DFT results

PdAsP (space group Cc) / PBE (remark: doubtful: it includes the strain energy of another functional's geometry) / energy of mixing from PdAs2 and PdP2 in the C2/c structure 20.43 meV/atom